DFT results

r2SCAN (on a learned potential's structures, which DFT didn't relax again where its forces were small, with any size correction from that potential's own relaxations) run on CaSc2Se4 (space group Fd-3m, cubic), ion: Ca, by: vacancy, directions: 3 finished: 3D Ca vacancy migration barrier = 0.97 eV
r2SCAN (on a learned potential's structures, which DFT didn't relax again where its forces were small, with any size correction from that potential's own relaxations) run on Ca5Y2S8 (space group Immm, orthorhombic), ion: Ca, by: vacancy, directions: 3 finished: 3D Ca vacancy migration barrier = 1.52 eV
r2SCAN (on a learned potential's structures, which DFT didn't relax again where its forces were small, with any size correction from that potential's own relaxations) run on Tl2CaO4 (space group Fd-3m, cubic), ion: Ca, by: vacancy, directions: 3 finished: 3D Ca vacancy migration barrier = 0.46 eV
r2SCAN (on a learned potential's structures, which DFT didn't relax again where its forces were small, with any size correction from that potential's own relaxations) run on CaSc2O4 (space group Fd-3m), ion: Ca, by: vacancy, directions: 3 finished: 3D Ca vacancy migration barrier = 0.57 eV